{"formula": "RhIrB", "sg": "P21/m", "xc": "r2SCAN meta-GGA", "reflectance at a wavelength of 450 nm [%]": 52, "reflectance at a wavelength of 550 nm [%]": 61, "reflectance at a wavelength of 633 nm [%]": 63, "reflectance at a wavelength of 650 nm [%]": 64}